## CdSe (space group P63mc)
G0W0@r²SCAN (with r²SCAN's spin-orbit coupling added) results
theoretical least direct gap by G0W0 with spin-orbit coupling: 1.57 eV
theoretical excess of the least direct gap over the band gap by G0W0 with spin-orbit coupling: 0.00 eV

## Al2Ca5Sb6 (041) (space group Pbam)
the study of adsorption in HSE06 (starting from r²SCAN+rVV10's structures) results
adsorption energy of H by HSE06: -0.51 eV

## TaTiLuO6 (space group P21/c)
r²SCAN results
theoretical least direct gap: 3.54 eV

## PdNb2Ta (space group Cmmm)
r²SCAN results
volume: 17.1 Å³ per atom